{"compound": "TlCuZrN2", "space_group": "P-4m2", "system": "neutral Cu vacancy, 40-atom cell, from the pure elements", "method": "GGA-PBEsol", "defect formation energy [eV]": 0.04}